Simulation summary

*CCHCHC(CH)CHC + *O → *CCHCHC(C)CHC + *OH on Ru(0001) / optB88-vdW//rev-vdW-DF2 (remark: the same calculation in rev-vdW-DF2 missed its lab check) / activation barrier from the separately adsorbed reactants 1.60 eV